formula, space group, case, method, remark, result
CoNi2Sn4, C2/m, "(110) surface plane, 3.8 Å film", PBEsol, -, D(E) averaged from about 0.2 eV below to about 0.2 eV above EF 0.988 states/eV per atom; near-EF spin polarization -53.15 %; largest atomic spin magnetic moment 1.536 μ_B
C2SZr3, P63/mmc, "Si incorporated on the C sublattice, 1 in 16", LDA, -, D(E) averaged from about 0.4 eV below to about 0.4 eV above EF 0.225 states/eV per atom
CuGa3La2Pd4, P-4m2, -, r2SCAN, -, unit-cell edge length a 4.350 Å; lattice constant c 10.20 Å
ScAuAgGa, F-43m, "(110) surface, 6.9 Å film", PBEsol, "doubtful: the cells may differ in a second way, such as a distortion that only some of them made, so their differences needn't come from the stated change", electron work function 4.2 eV
ordered Sn1.5Si0.5GeN4, Cm, -, HSE06, -, atomic volume 11 A^3/atom
MoNb2Zr, P4/mmm, -, PBEsol, -, atomic volume 18 A^3/atom
TlHgCl3, Pnma, "(100) surface, 9.1 Å film", HISS, doubtful: it includes the strain energy of another functional's geometry, surface energy σ 0.2 J/m²
Ga2NbV2, C2/m, "(001) surface plane, 9.7 Å film", HSE03, doubtful: it includes the strain energy of another functional's geometry, surface energy σ 1.6 J/m²